We ran PET-OMAD-S (machine-learned potential) on ordered SrMgZn0.5Hg1.5Si2 in P1 (Cm-ordered, unlike-pair fraction 39%) and found that its volume per atom is 21 Å^3/atom. When CdFe4Ta in F-43m is calculated with HISS, the volume per atom is 15 Å^3/atom. When Pt2Co3 in P-3m1 ((0001) plane strained biaxially by +0.75%) is calculated with SOGGA11, the volume per atom is 13 Å^3/atom. When AlNi2Ca in P4/mmm is calculated with HSE06, the volume per atom is 15 Å^3/atom. We ran PET-OMat-S (machine-learned potential) on CoNi4 in Immm and found that its volume per atom is 11 Å^3/atom. We ran PBEsol on NiBr3 in R-3c and found that its volume per atom is 22 Å^3/atom. When Tl2SrSe2O8 in R-3m is calculated with HISS+SOC, the volume per atom is 17 Å^3/atom. When NiLa4O8 in Cmmm (+1% [001] uniaxial strain) is calculated with PET-OMat-S (machine-learned potential), the volume per atom is 14 Å^3/atom. We ran HSE06 on FeZrScGe2 in C2/m and found that its volume per atom is 17 Å^3/atom. When TiLi2I6 in P-31m is calculated with PET-OMAD-S+D3(BJ) (machine-learned potential), the volume per atom is 28 Å^3/atom. When Ru5CoNi2 in I4/mmm is calculated with PBEsol, the volume per atom is 12 Å^3/atom. We ran r2SCAN on Li3SbS4 in I4/mmm (at 6 GPa) and found that its volume per atom is 16 Å^3/atom.